HSE predicts that the titanium vanadium silicide Ti3VSi8 [C2] has a near-Fermi-level density of states (DOS, window half-width ≈ 0.4 eV) of 0.245 states/eV per atom. vdW-DF2 predicts that the (10-10) surface plane of scandium platinum copper germanide Sc3Pt3CuGe2 [P-62m] (22.7-Å-thick slab) has a near-Fermi-level density of states (DOS, window half-width ≈ 0.2 eV) of 0.583 states/eV per atom. OFR2 gives a Sn-for-Al substitution in Sc-Zn-Al compound Sc2ZnAl2 [P4/mbm] (1-in-16 replacement) a near-Fermi-level density of states (DOS, window half-width ≈ 0.4 eV) of 0.507 states/eV per atom. r2SCAN+rVV10+SOC gives a Zn-for-Al substitution (next to 6 Al and 8 Ru) in Ru-Cu-Al compound Ru3CuAl4 [Pmmm] (1-in-16 replacement) a near-Fermi-level density of states (DOS, window half-width ≈ 0.4 eV) of 0.328 states/eV per atom. GGA-PBEsol predicts that a neutral Ga vacancy in Mn2ZnGa [P4/mmm] (32-atom cell) has a near-Fermi-level density of states (DOS, window half-width ≈ 0.4 eV) of 0.653 states/eV per atom, a spin polarisation near the Fermi level of -30.43 %, a total magnetic moment per cell of 43.11 Bohr magnetons and a largest local magnetic moment (spin contribution) of 2.807 Bohr magnetons. r²SCAN predicts that the calcium zinc copper germanide Ca2ZnCu11Ge4 [I4/mmm] has a V/N of 14.8 Å^3/atom. r²SCAN gives a Hf-for-Ta substitution in Ta-Nb-Co-Cu compound TaNbCo3Cu [R3m] (1-in-4 replacement) a unit-cell parameter a of 4.805 Å, a unit-cell edge length c of 11.46 Å, an average distance from the impurity site to the 16 nearest atoms of 2.847 Å and a relative change in volume per atom of 0.795 %. HSE predicts that Zr substituting for Hf in HfRuPdGa [I-4m2] (1 in 8) has a near-Fermi-level density of states (DOS, window half-width ≈ 0.4 eV) of 0.223 states/eV per atom.